DFT results

When Cl diffusion along the Σ13 (431)[-111] symmetric tilt grain boundary in fcc Cu is calculated with RPBE (remark: the same calculation in r2SCAN missed its lab check), the diffusion activation energy along [-111], including any defect formation is 1.11 eV and the diffusion activation energy along [2-57], including any defect formation is 1.11 eV.
We ran RPBE on palladium diffusion in bulk face-centered cubic rhodium (remark: the same calculation in r2SCAN missed its lab check) and found that its Arrhenius activation energy for diffusion, including any point-defect formation term is 3.31 eV.